Calculated properties

[r2SCAN+rVV10//rev-vdW-DF2] reaction TaCp(NH)* → TaCpN* + H* on N-terminated ε-TaN(10-11) (remark: the same calculation in rev-vdW-DF2 missed its lab check; the barrier may be too low, as DFT didn't follow the whole path): forward barrier E_a,fwd, referenced to the adsorbed reactant = 0.75 eV
[HSE06] ferroelectric orthorhombic HfO2, substitutional Al impurity at the Hf site complexed with a substitutional Y impurity at the Hf site (Al_Hf–Y_Hf), charge -1, spin 1/2, about C1 symmetry, nucleus: Hf with 7 O at 2.06 to 2.22 Å, 3.58 Å from the atom with the most spin (remark: this charge is never the stable one; the electron may be partly the host's own): spin density integrated over the atom's Voronoi cell = -0.002 electrons, atomic d spin population ρ_d (PAW sphere) = -0.001 electrons
[r2SCAN] C dangling bond (three Si back bonds) near the interface of SiO2 with the polar faces of 4H-SiC, 0.8 Å into the 4H-SiC from interface 2, the C face, (000-1), of 4H-SiC against SiO2, total charge -1, reaction: C-H → bare C + H in a nearby bond (remark: one path at one site in one model; the bonds that change differ from those named; the products have a lower arrangement; the same calculation in HSE06 missed its lab check): energy of the final state relative to the neutral passivated site alone and an electron at the conduction edge of 4H-SiC = 3.73 eV
[B3LYP-D4/C-PCM] fifth intermediate in the aqueous cleavage of the Si-O bond of Si(NH2)3-OSiH3 (a cluster model of silicon oxynitride) by H2PO4⁻, 3 further explicit waters, etchant at 1 mol/L, associative path; at this point: adduct: r(Si–O_leaving) = 1.751 Å
[HSE06 on r2SCAN+rVV10 geometries] GaN (wurtzite), In content 8.33% of cation sites, (0001)-oriented film at -2% biaxial strain, single Ga44In4N48 special quasirandom structure, lowest unconstrained polarization-switching path found for 48 formula units: theoretical band-gap energy (at the transition state) = 2.97 eV
[PBE0-D3(BJ) on r2SCAN+rVV10 geometries] a-SiBCN (8 at.% H, Si28B24N54C8H10 supercell), reaction Si-C + CH3OH → Si-OCH3 + H-C of one molecule with one Si-C bond, for one representative 1.9 Å Si–C bond, attacked Si coordinated by 2 N and 2 C, leaving C by 2 B and 2 Si, at 95°, 115° and 130° to the breaking bond (remark: the glass is a bond-switching model; this glass's gap and easiest reactions may be those of defects; the attacked bond doesn't fully break): theoretical E_g (Γ point, TS) = 4.08 eV, theoretical zone-centre energy gap of the cell at the product geometry = 3.94 eV
[PBEsol] isolated Ti adatom at a close-packed step edge of Nb(110) (remark: the same calculation in r2SCAN+rVV10 missed its lab check on barriers; functionals disagree on its spin): terrace hopping barrier, upper terrace = 0.149 eV, hopping activation energy along the base of the step = 0.316 eV, barrier for adatom descent by rolling over the step edge, from the upper-edge site = 1.288 eV, E_ES (hopping), descent saddle relative to terrace saddle = 0.996 eV, E_a for step descent by exchange (initial state at the upper step edge) = 0.527 eV, Ehrlich-Schwoebel (ES) barrier, exchange mechanism, as descent saddle minus terrace saddle = 0.235 eV
[transition-state theory on RPBE//r2SCAN+rVV10] clean Cu(111), reaction F* + BF2* → BF3 (ligand's removal by a reducing agent's fragment; following BF3 → BF2* + F*; the grafted B is bonded to two Cu of the surface), lateral cell area of 0.88 nm² (remark: not checked against measurements): base-10 logarithm of the barrier-crossing rate constant in s⁻¹ at 100 °C = 9.4, base-10 logarithm of the barrier-crossing rate constant in s⁻¹ at 200 °C = 10.1, base-10 logarithm of the barrier-crossing rate constant in s⁻¹ at 300 °C = 10.5, base-10 logarithm of the barrier-crossing rate constant in s⁻¹ at 400 °C = 10.8
[TASK] O on N's site near the interface of Si3N4 on the polar faces of Al0.25Ga0.75N, 4.1 Å into the Al0.25Ga0.75N from interface 1, the metal face, (0001), of Al0.25Ga0.75N against Si3N4 (remark: one site in one model; shallow levels aren't counted): preferred charge state in the p-type limit (Fermi level at the Al0.25Ga0.75N VBM) = 1 e, charge state with the lowest formation energy for E_F at the CBM of Al0.25Ga0.75N = -1 e
[optB86b-vdW on r2SCAN geometries] Ti2AlN (titanium aluminum nitride) [P63/mmc], substitutional Pd impurity at the N site (Pd_N) (remark: not checked against measurements): solution energy of Pd relative to bulk Pd and N2 = 7.93 eV
[r2SCAN+rVV10] (100) LiF, ligand transfer F* + SiHCl(CH3)2 → H* + SiFCl(CH3)2, which hands H to a top Li atom (originally bonded to 5 F), A = 1.18 nm² per surface cell (remark: a surface atom is also pulled from its site; the product has a lower form): ZPE correction to the reaction energy (separated reactants → separated products) = -0.01 eV
[PBEsol ΔSCF on r2SCAN+rVV10 geometries] hydroxylated monoclinic ZrO2(-111), with 4.5 bridging OH per nm², surface Zr atom (bonded to 6 O, and to F of the adsorbate; 1.6 Å below the adsorbate-free surface's top heavy atom) beside intact adsorbed BF3, coverage 0.75 per nm² (remark: its lab check passed, but had no case like this; its calibration, in a metal, may not carry over; a bond of the surface opens; less sure for a transition metal in a compound): Zr 3d5/2 binding energy (referenced to the vacuum level of the adsorbate-free surface, calibrated to one measured line) = 186.03 eV
[optB86b-vdW on r2SCAN geometries] RuAl [Pm-3m], Ga on Ru's site (remark: not checked against measurements): dissolution energy of Ga with elemental bulk Ga and Ru as reference states = 0.45 eV
[LAK on r2SCAN geometries] amorphous gallium zinc oxide with an atomic Ga:Zn ratio of 1:5, O atom (bonded to 4 Zn; 3.23 Å from the defect) at an O vacancy with one H 2.3 Å away (charge -1; as H on metal; the missing O was bonded to 1 Ga and 3 Zn; the metals nearest to the vacant site are Zn at 1.3 Å, Ga at 1.5 Å, Zn at 2.0 Å, Zn at 2.4 Å and Zn at 3.5 Å) (remark: such values missed their lab check; a learned potential made the glass; metals trap two of the electrons, and in HSE06 such forms are almost never as stable as charge +1; the sign means little, as η is near 1): oxygen-17 quadrupolar coupling C_Q = -1.63 MHz
[ωB97M-V//ωB97X-D3(BJ)] gas-phase ion-pair formation e⁻ + NbCl5(OMe2) → NbCl4(OMe2)⁺ + Cl⁻ + e⁻ (remark: not checked against measurements): thermochemical threshold at 0 K = 6.59 eV
[ωB97M-V//ωB97X-D3(BJ)] the gas-phase ligand exchange Hf(N(CH3)2)3Cp + AlH3 → HfH(N(CH3)2)3 + AlH2Cp: transmission coefficient κ (Eckart tunneling, highest TS, 100 °C) = 1, transmission coefficient κ (Eckart tunneling, highest TS, 200 °C) = 1, transmission coefficient κ (Eckart tunneling, highest TS, 300 °C) = 1, transmission coefficient κ (Eckart tunneling, highest TS, 400 °C) = 1
[rev-vdW-DF2] decomposition of *HCOOH to *HCO and *OH on PF3-modified Mo(110) (PF3 coverage 3.6 nm⁻²), lateral cell area: 1.12 nm² (remark: this method missed its lab check on clean surfaces' barriers; any barrier to entering the layer is left out): transition-state energy referenced to the vapor-phase reactant = -1.56 eV
[r2SCAN] cubic BN (F-43m) with S on 1.56% of the N sites (1.3×10²¹ cm⁻³), periodic array of neutral dopants, at the undoped r2SCAN lattice (remark: not checked against measurements): SOC-induced change in E_F − E_CBM (undoped host, rigid-band approximation, same electron concentration) = 0.000 eV
[r2SCAN] Mn at the coincidence interface between Ru(0001) and bcc Ta(110), most open Ru site substituted, 1 solute/0.76 nm², supercell of 6:5 surface cells, relative rotation 19.5°, strain in Ta 0.2% and -1.8% (remark: not checked against measurements; an idealized interface, with no sites tried inside the Ta): solute segregation energy, referenced to a substitutional site in bulk Ru (negative values favour segregation) = -0.03 eV
[optB88-vdW//rev-vdW-DF2] (CH3)2NNH2* → CH3N(CH2)NH2* + H* step on the (111) facet of Rh precovered with 1.3 hfac per nm², 1.57 nm² cell, hfac: hexafluoroacetylacetonate (remark: the same calculation in rev-vdW-DF2 missed its lab check on clean surfaces' barriers; the clean surface's cell may differ in width): TS energy shift, covered minus clean surface, gas-referenced = -0.58 eV
[r2SCAN] interstitial Sb in amorphous AlN, q = +1, midgap Fermi level, mean over the most stable site in each supercell (remark: not checked against measurements; a learned potential made the glass; the glass settled further in some cells): solution energy with bulk antimony as the reference state = 2.57 eV, solution energy relative to a free Sb atom = 0.03 eV
[binary-encounter-Bethe (BEB) theory on G0W0 levels//ωB97X-D3(BJ)] gaseous tBu-dad, name: 1,4-di-tert-butyl-1,4-diazabutadiene (remark: this method missed its lab check): peak electron-impact TICS = 32.0 Å²
[harmonic transition-state theory on r2SCAN+rVV10//rev-vdW-DF2] WOCl4* + Si* → WOCl3* + SiCl* step on Si-terminated tetragonal WSi2(112) bearing a Si precoverage of 14.5 atoms per nm², lateral cell area: 1.24 nm² (remark: the same calculation in rev-vdW-DF2 missed its lab check on clean surfaces' barriers; the surface itself rearranges; the layer rearranges into a lower form than its reference; the search may have missed a lower arrangement of the layer; only an estimate, as no saddle converged): log10 k_fwd (s⁻¹ per site, unit coverages) at 200 °C = 1.1, log10 k_fwd (s⁻¹ per site, unit coverages) at 300 °C = 3.3, log10 k_fwd (s⁻¹ per site, unit coverages) at 400 °C = 4.8, log10(k_rev/s⁻¹) at 300 °C, per site at unit coverages = -7.0
[r2SCAN] wurtzite CdSe (P63mc) with an Al-for-Cd substitution level of 1.39%, 2.4×10²⁰ per cm³, periodic doping, neutral charge state, lattice vectors held at pristine r2SCAN+rVV10 values, SOC off (remark: not checked against measurements): electron–dopant scattering potential (rms matrix element × cell volume) for states 0.30 Å⁻¹ apart and 0.56 eV from the band edge = 100 eV Å³
[HSE06] ferroelectric orthorhombic HfO2 (space group Pca21) with 6.25% of the anion sites occupied by S, σ = 0, Hf32O60S4 simulation cell, monodomain, direction 1 = longest axis, direction 3 = +P defined from the fluorite structure (remark: not checked against measurements): elastic constant C44 = 63 GPa, elastic constant C55 = 88 GPa, elastic constant C66 = 125 GPa
[r2SCAN+rVV10] RuCp2 adsorbed on chlorinated α-Al2O3(0001), with 5.1 terminal Cl and 5.1 bridging OH per nm², intact molecule, surface coverage 0.73 nm^-2 (remark: not checked against measurements): binding energy to the surface (negative if bound) = -0.33 eV
[ωB97X-D3(BJ)] gas-phase ligand exchange between Rh(hfac)(CO)2 and Al(CH3)2Cl yielding RhCl(CO)2 and Al(hfac)(CH3)2, hfac: hexafluoroacetylacetonate: molar reaction entropy Δ_rS at T = 298 K and p = 1 bar = 4.7 J/(mol K), ΔZPE of reaction = 0.0 kJ/mol
[PBEsol ΔSCF on r2SCAN+rVV10 geometries] clean Ru(0001), surface Ru atom (bonded to 9 Ru, and to Ti of the adsorbate; level with the adsorbate-free surface's top heavy atom) beside intact adsorbed TiI4, θ = 0.99 nm⁻² (remark: its lab check passed, but had no case like this; partly dissociated, with a bond stretched by over 18%; at best metastable, as a reacted form is lower): BE(Ru 3d5/2) relative to the Fermi edge with single-line experimental calibration = 279.64 eV, ΔE_B(Ru 3d5/2) relative to the substrate line = -0.35 eV
[r2SCAN+rVV10 with PBEsol's Born charges and ε∞] perovskite CaTiO3 with 1 Nd for Ca and 1 Al for Ti in 8 formula units, one quasi-random cell, stress-free, space group P1, pseudocubic axes a ≤ b ≤ c, single domain at 0 K and fixed strain (remark: this method missed its lab check; the perovskite cell's tilts and polarity may come from its cation order; the cell is polar, so this may be a frozen ferroelectric's response; r2SCAN+rVV10 overestimates undoped CaTiO3's permittivity): average static dielectric constant = 154, static κ along the a axis = 153, static permittivity ε_b = 195, ε_c(0) = 115
[HSE06 ΔSCF on r2SCAN geometries] amorphous indium zinc oxide with an atomic In:Zn ratio of 1:1, Zn atom (neighbours O at 1.92, 1.95 and 1.99 Å; H at 1.62 Å; nearest metal Zn at 2.92 Å; 1.62 Å from the defect) at an O vacancy holding two H (charge 0; as two H on metals; the missing O was bonded to 3 In and 1 Zn; nearest metals Zn at 1.9 Å, In at 2.1 Å, In at 2.2 Å, In at 2.8 Å and In at 3.0 Å) (remark: not checked against measurements; a learned potential made the glass): Zn 2p core-level binding energy shift relative to the Zn average in the defect-free film = 0.32 eV
[r2SCAN on r2SCAN+rVV10 geometries] clean Au(111), adsorbed product of the step MoO2Cl2 → MoO2Cl* + Cl*, θ = 0.86 nm⁻² (remark: the real surface's full reconstruction is left out; the product may have lower forms): work function of the adsorbate-covered surface = 5.73 eV
[G0W0@ωB97X-D3(BJ)//ωB97X-D3(BJ)] gaseous MoO2(OH), name: hydroxodioxomolybdenum (remark: not checked against measurements): binding energy of occupied level 7, counted from the highest, with levels of like energy grouped = 13.9 eV, binding energy of occupied level 8, counted from the highest, with levels of like energy grouped = 14.4 eV, binding energy of occupied level 9, counted from the highest, with levels of like energy grouped = 14.9 eV, binding energy of occupied level 10, counted from the highest, with levels of like energy grouped = 18.2 eV, binding energy of occupied level 11, counted from the highest, with levels of like energy grouped = 28.3 eV, binding energy of occupied level 12, counted from the highest, with levels of like energy grouped = 31.5 eV